According to LDA, Ru2Ir5Co5 (space group P3m1) has a density of states within about 0.4 eV of the Fermi energy of 1.259 states/eV per atom, a spin polarization around the Fermi energy of -0.96 % and a maximum local spin moment of 1.379 μB.
At the r2SCAN+SOC level, ZnSiSb2 (space group R3m) shows a density of states within about 0.4 eV of the Fermi energy of 0.190 states/eV per atom.
At the PBE level, vaesite (nickel disulfide) shows a density of states within about 0.4 eV of the Fermi energy of 0.714 states/eV per atom.
Measurements on Fe0.5Co0.5 (alloy) find an ordered moment of 2.9 μB (for Fe, neutron diffraction). At the PBE level, CoFe (space group C2/m) shows a density of states within about 0.4 eV of the Fermi energy of 0.790 states/eV per atom, a spin polarization around the Fermi energy of -53.55 % and a maximum local spin moment of 2.692 μB.
At the BLYP level, nickel-site lead (Pb_{Ni}) in 1T-nickel ditelluride (substituted fraction x = 1/9) shows a density of states within about 0.4 eV of the Fermi energy of 0.570 states/eV per atom.
At the LDA (VWN) level, Zn2CoGaN (space group P4/mmm) shows a density of states within about 0.4 eV of the Fermi energy of 0.605 states/eV per atom, a spin polarization around the Fermi energy of -3.03 % and a maximum local spin moment of 0.258 μB.
According to r2SCAN, Nb2CS2 (space group R-3m) has a density of states within about 0.4 eV of the Fermi energy of 0.275 states/eV per atom.
At the PBE+D3(BJ) level, Bi3Se4 (space group R-3m) shows a density of states within about 0.4 eV of the Fermi energy of 0.338 states/eV per atom.
At the PBEsol level, niobium-site hafnium (Hf_{Nb}) in TaNbC (space group P3m1) (substituted fraction x = 1/9) shows a density of states within about 0.4 eV of the Fermi energy of 0.445 states/eV per atom.
According to r2SCAN, a neutral vacant cobalt site (Va_{Co}) (4-fold site) in Hf4Co7Ge6 (space group Im-3m) (34-atom simulation cell) has a density of states within about 0.4 eV of the Fermi energy of 0.481 states/eV per atom.
At the RPBE level, CuZnS2 (space group P3m1) (under +2% of biaxial strain in the (0001) plane) shows a density of states within about 0.4 eV of the Fermi energy of 0.520 states/eV per atom.
At the PBEsol level, neutral interstitial copper (Cu_{i}) in Cs2HgGeCl6 (space group Amm2) (30-atom simulation cell) shows a density of states within about 0.4 eV of the Fermi energy of 0.053 states/eV per atom.
According to LDA, a neutral vacant titanium site (Va_{Ti}) in WTiSe2Te2 (space group P3m1) (24-atom simulation cell) (remark: doubtful: the average over energy may be far from the value at the Fermi level itself, and can even change the other way) has a density of states within about 0.4 eV of the Fermi energy of 0.329 states/eV per atom.
According to r2SCAN, a neutral C vacancy in Ge3Si2C (space group P3m1) (24-atom cell) has a density of states within about 0.4 eV of the Fermi energy of 0.178 states/eV per atom.
At the PBE level, a neutral germanium-on-silicon antisite (Ge_{Si}) in SnGe4Si (space group P3m1) (24-atom simulation cell) shows a density of states within about 0.4 eV of the Fermi energy of 0.064 states/eV per atom.
According to revTPSS, Bi substituting for Sn in SnGe2 (space group P-3m1) (1 in 8) has a density of states within about 0.4 eV of the Fermi energy of 0.214 states/eV per atom.
According to PBE, a neutral vacant iridium site (Va_{Ir}) in IrPtSi2 (space group P2_1/m) (32-atom simulation cell) has a density of states within about 0.4 eV of the Fermi energy of 0.188 states/eV per atom.
According to MS2, Ga substituting for Pb (8-fold site) in shandite-type Ni3Pb2Se2 (space group R-3m) (12.5% Ga) (remark: doubtful) has a density of states within about 0.4 eV of the Fermi energy of 0.506 states/eV per atom.
According to PBE, hafnium-site tantalum (Ta_{Hf}) in Hf2CO (space group R-3m) (substituted fraction x = 1/14) has a density of states within about 0.4 eV of the Fermi energy of 0.280 states/eV per atom.
According to PBEsol, Ti substituting for Hf (site 2 of 2) in Hf3Zr2N5 (space group C2/m) (1 in 9) has a density of states within about 0.4 eV of the Fermi energy of 0.321 states/eV per atom.
At the PBEsol level, titanium-site molybdenum (Mo_{Ti}) in Ti2CGe MAX phase (substituted fraction x = 1/16) (remark: doubtful: the average over energy may be far from the value at the Fermi level itself, and can even change the other way) shows a density of states within about 0.4 eV of the Fermi energy of 0.439 states/eV per atom.
According to rev-vdW-DF2, sulfur-site antimony (Sb_{S}) in NbWS2Se2 (space group P-6m2) (substituted fraction x = 1/8) has a density of states within about 0.4 eV of the Fermi energy of 0.401 states/eV per atom.
At the r2SCAN level, Te (tellurium) (space group Pm-3m) shows a density of states within about 0.4 eV of the Fermi energy of 0.579 states/eV per atom.
According to PBEsol, O substituting for N (site 3 of 3) in HfNb5N6 (space group P-6m2) (5.56% O) has a density of states within about 0.4 eV of the Fermi energy of 0.250 states/eV per atom.
At the PBEsol level, a neutral Cu interstitial in In3GaAs2Sb2 (space group Pm) (32-atom cell) shows a density of states within about 0.4 eV of the Fermi energy of 0.386 states/eV per atom.
At the PBE level, platinum-site zinc (Zn_{Pt}) in Co2PtNi (space group Pmmm) (25% Zn substitution) shows a density of states within about 0.4 eV of the Fermi energy of 1.154 states/eV per atom, a spin polarization around the Fermi energy of -66.64 %, a total spin magnetic moment of the cell of 17.05 μB and a maximum local spin moment of 1.730 μB.
At the optB88-vdW level, potassium-site barium (Ba_{K}) in KCu4Se3 (space group P4/mmm) (substituted fraction x = 1/4) shows a density of states within about 0.4 eV of the Fermi energy of 0.381 states/eV per atom.
According to PBEsol, carbon-site nitrogen (N_{C}) (next to 3 Hf and 3 Nb) in TiHfNbC3 (space group P3m1) (8.33% N substitution) has a density of states within about 0.4 eV of the Fermi energy of 0.257 states/eV per atom.
According to PBEsol, silicon-site aluminum (Al_{Si}) in ThRh2Si2 (space group I4/mmm) (substituted fraction x = 1/10) has a density of states within about 0.4 eV of the Fermi energy of 0.532 states/eV per atom.
According to PBEsol, a neutral native hydrogen interstitial (H_{i}) in cubic lutetium dihydride (24-atom simulation cell) has a density of states within about 0.4 eV of the Fermi energy of 0.174 states/eV per atom.
At the r2SCAN level, CaCu4Pt (space group P-6m2) shows a density of states within about 0.4 eV of the Fermi energy of 0.293 states/eV per atom and a mixing energy relative to CaCu5 and CaPt5 in the P6/mmm structure of -116.7 meV atom⁻¹.
At the LDA level, VPtS4 (space group P-3m1) shows a density of states within about 0.4 eV of the Fermi energy of 0.472 states/eV per atom, a spin polarization around the Fermi energy of 53.08 % and a maximum local spin moment of 1.015 μB.